Within r²SCAN, the (311) AlB2Ir5Sc2 surface (space group P4/mbm, no. 127) is found to have an E_surf of 2.44 J m⁻².